DFT results

The (110) face of Ni3 Rh1 Sb8 (#10) was studied in r²SCAN, where its adsorption energy of CH3 calculated with the r²SCAN functional equals 0.53 eV.